DFT results

Ru5 V3 (Pbam) / r2SCAN meta-GGA / average Bader charge of V 1.17 e / average Bader charge of Ru -0.70 e
Na2Si3O7·H2O (P2_1/c) / r2SCAN meta-GGA / average Bader charge of Na 0.89 e / average Bader charge of H 0.61 e / average Bader charge of Si 3.34 e / average Bader charge of O -1.63 e
Na1 Rb1 S4 W1 (P2_1/m) / r2SCAN+rVV10 / average Bader charge of Rb 0.85 e / average Bader charge of Na 0.88 e / average Bader charge of W 1.81 e / average Bader charge of S -0.89 e
Cu3Te4 (C2/m) / r2SCAN+rVV10 / average Bader charge of Cu 0.18 e / average Bader charge of Te -0.14 e
Au2 Ba1 In5 (C2/m) / r2SCAN meta-GGA / average Bader charge of Ba 1.31 e / average Bader charge of Au -1.13 e / average Bader charge of In 0.19 e
LaRhAs (P-6m2) / r2SCAN meta-GGA / average Bader charge of La 1.63 e / average Bader charge of Rh -0.80 e / average Bader charge of As -0.83 e
Co1 Sb3 Zr5 (P6_3/mcm) / r2SCAN meta-GGA / average Bader charge of Zr 1.19 e / average Bader charge of Co -1.33 e / average Bader charge of Sb -1.55 e
C4 Hf1 Zr4 (I4/m) / r2SCAN meta-GGA / average Bader charge of Hf 1.33 e / average Bader charge of Zr 1.81 e / average Bader charge of C -2.14 e
B1 P1 Pd6 Sr2 (R-3m) / r2SCAN meta-GGA / average Bader charge of Sr 1.41 e / average Bader charge of Pd -0.40 e / average Bader charge of B 0.07 e / average Bader charge of P -0.48 e
C8H18ClLiN2O4 (Fdd2) / r2SCAN+rVV10 / average Bader charge of Li 0.91 e / average Bader charge of C 0.62 e / average Bader charge of O -1.32 e / average Bader charge of N -1.10 e / average Bader charge of H 0.14 e / average Bader charge of Cl -0.81 e
C11H8N2 (Cc) / r2SCAN+rVV10 / average Bader charge of C 0.17 e / average Bader charge of H 0.11 e / average Bader charge of N -1.35 e
Pd9Au2Bi (P4/mmm) / r2SCAN meta-GGA / average Bader charge of Pd -0.05 e / average Bader charge of Au -0.16 e / average Bader charge of Bi 0.73 e
Br7 Cs4 U1 (C2/m) / r2SCAN+U / average Bader charge of Cs 0.86 e / average Bader charge of U 2.00 e / average Bader charge of Br -0.78 e
K2NiNp3O12 (P-1) / r2SCAN+U / average Bader charge of K 0.92 e / average Bader charge of Ni 1.44 e / average Bader charge of Np 2.93 e / average Bader charge of O -1.01 e
Fe3 Mo6 N2 Pt1 (P2_1) / r2SCAN meta-GGA / average Bader charge of Mo 0.73 e / average Bader charge of Fe 0.01 e / average Bader charge of Pt -1.36 e / average Bader charge of N -1.54 e
Ca1 Ir1 P2 Rh1 (C2/m) / r2SCAN meta-GGA / average Bader charge of Ca 1.44 e / average Bader charge of Rh -0.39 e / average Bader charge of Ir -0.41 e / average Bader charge of P -0.32 e
Cl18 Gd1 K1 Nb6 (R3) / r2SCAN+rVV10 / average Bader charge of K 0.90 e / average Bader charge of Gd 2.12 e / average Bader charge of Nb 1.39 e / average Bader charge of Cl -0.63 e
Ca2 Hf1 P4 Zr1 (P2/m) / r2SCAN meta-GGA / average Bader charge of Ca 1.42 e / average Bader charge of Hf 1.98 e / average Bader charge of Zr 1.93 e / average Bader charge of P -1.69 e
Ag4SnP10 (R3m) / r2SCAN meta-GGA / average Bader charge of Ag 0.14 e / average Bader charge of Sn 0.79 e / average Bader charge of P -0.13 e
Cr3 Fe1 Li4 O8 (C2/m) / r2SCAN+U / average Bader charge of Li 0.90 e / average Bader charge of Fe 1.86 e / average Bader charge of Cr 1.82 e / average Bader charge of O -1.37 e
Cr1 Si2 Zr1 (Pbam) / r2SCAN meta-GGA / average Bader charge of Zr 1.47 e / average Bader charge of Cr 0.36 e / average Bader charge of Si -0.92 e
Br13 Cu2 (P-1) / r2SCAN+rVV10 / average Bader charge of Cu 0.71 e / average Bader charge of Br -0.11 e
BaRu2BP (I4mm) / r2SCAN meta-GGA / average Bader charge of Ba 1.31 e / average Bader charge of Ru -0.22 e / average Bader charge of B -0.34 e / average Bader charge of P -0.54 e
Ba1 In1 Sc1 (P4/nmm) / r2SCAN meta-GGA / average Bader charge of Ba 1.12 e / average Bader charge of Sc 1.35 e / average Bader charge of In -2.46 e
Al5 Zn1 (Cm) / r2SCAN meta-GGA / average Bader charge of Zn -0.49 e / average Bader charge of Al 0.10 e
As2 Fe1 O8 Sr1 (C2/m) / r2SCAN+U / average Bader charge of Sr 1.72 e / average Bader charge of Fe 2.06 e / average Bader charge of As 2.83 e / average Bader charge of O -1.18 e
As3 V5 (I4/mcm) / r2SCAN meta-GGA / average Bader charge of V 0.82 e / average Bader charge of As -1.37 e
Ba8 In1 Pd2 Pt1 (P2/m) / r2SCAN meta-GGA / average Bader charge of Ba 0.94 e / average Bader charge of Pd -1.78 e / average Bader charge of Pt -1.93 e / average Bader charge of In -2.07 e
Eu1 Fe2 P2 (I4/mmm) / r2SCAN meta-GGA / average Bader charge of Eu 1.41 e / average Bader charge of Fe 0.43 e / average Bader charge of P -1.14 e
As1 O3 Rb3 S1 (P2_1/m) / r2SCAN meta-GGA / average Bader charge of Rb 0.85 e / average Bader charge of As 2.40 e / average Bader charge of O -1.30 e / average Bader charge of S -1.05 e
C34H31NO2 (P1) / r2SCAN+rVV10 / average Bader charge of C 0.03 e / average Bader charge of H 0.08 e / average Bader charge of O -1.15 e / average Bader charge of N -1.34 e
Ba1 Sr1 Te3 Zn1 (Pnma) / r2SCAN+rVV10 / average Bader charge of Ba 1.41 e / average Bader charge of Sr 1.49 e / average Bader charge of Zn 0.54 e / average Bader charge of Te -1.15 e